Simulation summary

Compound & Symmetry & Case & Theory & Remark & Result & experimental value \\
\hline
In1 S6 Sc3 Tl2 & C2/m & - & HSE06 & doubtful: it includes the strain energy of another functional's geometry & E$_{form}$ -1.50 eV per atom & - \\
Zn2BiSbO6 & R-3 & - & LDA & doubtful & reciprocal of the direction-averaged inverse hole effective mass 1.648 m₀ & - \\
Cr2 Mn1 & Cmcm & +0.8% biaxial strain in the (010) plane & CHGNet 0.3.0 (machine-learned potential) & without LO-TO splitting & highest optical phonon frequency at Γ 198 cm-1 & - \\
Hg5 S1 Se4 & I$\bar{4}$m2 & - & PET-MAD-S 1.6 (machine-learned potential) & - & V/N 29.0 Å³/atom & - \\
C1 Zr3 & C2/m & - & optB88-vdW & - & DOS within ~0.4 eV of E$_{F}$ 0.884 states/eV per atom & - \\
MnCo2Sn3 & Cmmm & +1% biaxial strain in the (100) plane & r2SCAN & - & magnetic moment per atom 0.97 μ_B/atom & - \\
Hf3TiC2Si2 & P3m1 & - & PBEsol & - & DOS within ~0.2 eV of E$_{F}$ 0.325 states/eV per atom; VRH shear modulus G 112.8 GPa; Hill-averaged Young's modulus 277.7 GPa; elastic modulus C$_{11}$ 297.9 GPa; elastic modulus C$_{12}$ 87.90 GPa; elastic modulus C$_{13}$ 118.5 GPa & - \\
As3 Ga4 In1 N2 & R3m & at 3 GPa & PET-OMAD-S (machine-learned potential) & without LO-TO splitting & highest optical phonon frequency at Γ 606 cm-1 & - \\
Cl4 Mo1 O1 Tl1 & C2 & -0.75% biaxial strain in the (100) plane & HSE06 & - & largest local magnetic moment (spin contribution) 0.858 Bohr magnetons & - \\
Se1 Ta2 & P4/nmm & - & r2SCAN & doubtful & ρ(300 K) 171.8 μΩ cm & - \\
In1 O3 Sb1 & R3c & - & HSE12s & doubtful & computed E$_{g}$ (direct) 4.877 eV & - \\
Ag1 In1 La6 Zn4 & I4/mmm & -2.4% uniaxial strain along [001] & PBEsol & - & lowest ω$_{opt}$(Γ) (< 0 if imaginary) 24.18 cm-1 & - \\
Hg2 S1 Se3 Te2 & Cm & +1.5% biaxial strain in the (001) plane, other dimensions held & LDA & - & computed E$_{g}$ (direct) 0.454 eV & - \\
Cu1 Ni2 Sb1 & Fm$\bar{3}$m & - & HSE06 & - & lowest ω$_{opt}$(Γ) (< 0 if imaginary) 158.9 cm-1 & - \\
Ga3B2NSb4 & R3m & - & r2SCAN & - & V/N 20.8 Å³/atom & - \\
ZrSi2 & P6422 & - & MS-PBEl & - & DOS within ~0.2 eV of E$_{F}$ 0.410 states/eV per atom & - \\
LaRhP & I41md & -1.6% uniaxial strain along [110] & HISS+SOC & - & computed energy band gap 0.00 eV & unstrained LaRhP (I41md): band gap 0 eV (a metal, no gap) \\
Hf1 Mo2 Ti1 & Fm$\bar{3}$m & - & SCAN & - & V/N 16.6 Å³/atom & - \\
Ge1 Mn4 Sn3 Sr4 & I4mm & - & r2SCAN & not the ground state & magnetic moment per atom 1.49 μ_B/atom & - \\
Ge4 Mo1 Ti6 W1 & C2/m & - & HSE12s & - & V/N 15.3 Å³/atom & - \\
CuAg2C3N3S3 & Cm & +3.6% biaxial strain in the (001) plane & PBEsol & - & V/N 20.9 Å³/atom & - \\
Sr2Ge & Fm-3m & -1.5% uniaxial strain along [111], other dimensions held & PBEsol & - & strain energy E$_{s}$ 1.229 meV/atom; uniaxial stress (tension positive) -0.738 GPa & - \\
Cu2 S3 Ti1 & C2/m & on the lattice of Cu2HfS3 & HISS+SOC & - & computed energy band gap 1.69 eV & - \\
Al3 Cu3 Nb1 Ta1 & P4mm & - & r2SCAN+D3(BJ)-ATM & - & DOS within ~0.2 eV of E$_{F}$ 0.487 states/eV per atom & - \\